Calculated properties

Task: estimate the PBEsol result for CdGaAsSe [R3m, #160] (on the lattice of CdGaAsS).
Answer: lowest zone-center optical phonon frequency (negative if imaginary) 33.44 cm-1

Task: estimate the PBEsol result for MgSnN$_{2}$ [I4$_{1}$/amd, #141].
Answer: lowest zone-center optical phonon frequency (negative if imaginary) 155.4 cm-1

Task: estimate the SevenNet-l3i5 (machine-learned potential) result for GeZr2O6 [Cm].
Answer: lowest zone-center optical phonon frequency (negative if imaginary) 106.2 cm-1

Q: What does MACE-MPA-0 (machine-learned potential) give for ZrIrGe [P$\bar{6}$m2, #187]?
A: The lowest zone-center optical phonon frequency (negative if imaginary) is 81.54 cm-1.

Q: What does r²SCAN give for In$_{4}$Ga$_{3}$P$_{3}$As$_{4}$ [R3m, #160] (+3% uniaxial strain along [0001])?
A: The lowest zone-center optical phonon frequency (negative if imaginary) is 30.73 cm-1.

Q: What does SevenNet-0 (machine-learned potential) give for Cs$_{3}$AsO$_{4}$ [P6$_{3}$, #173]?
A: The lowest zone-center optical phonon frequency (negative if imaginary) is 34.40 cm-1.

Task: estimate the r²SCAN result for Sn3C [P-3m1].
Answer: lowest zone-center optical phonon frequency (negative if imaginary) -29.57 cm-1

Task: estimate the PET-MAD-S 1.6 (machine-learned potential) result for BaHgPH [P4/nmm, #129].
Answer: lowest zone-center optical phonon frequency (negative if imaginary) 39.09 cm-1